Computed values

| formula | system | functional | length of the new Ge-F bond in the product [Å] | length of the new Ge-H bond in the product [Å] |
|---|---|---|---|---|
| Ge(111) with a monolayer of H (one on each outermost Ge atom) | etch step (*Ge)2GeF2 + HF(g) + HF(g) → (*Ge)GeF3 + *GeH + HF(g) (HF breaking the Ge-Ge back bond, with a second HF as the proton's relay; once the site has reacted with 1 HF), supercell cross-section 1.25 nm² | r²SCAN+rVV10 | 1.74 | 1.52 |